Computed values

OH-terminated m-ZrO2(001) (7.5 bridging OH nm⁻²), surface Zr atom (bonded to 6 O, and to O of the adsorbate; 1.1 Å below the adsorbate-free surface's top heavy atom) beside the adsorbed product of the step O-Hf(NEtMe)3* + H2O → O-Hf(NEtMe)2(OH)* + HNEtMe (earlier: Hf(NEtMe)4 binds at O-H and loses NEtMe as HNEtMe), coverage 0.93 per nm² | HSE06 ΔSCF on r²SCAN+rVV10 geometries (remark: its lab check passed, but had no case like this; the product may have lower forms; less sure for a transition metal in a compound) | Zr 3d5/2 binding energy shift relative to the substrate peak -0.09 eV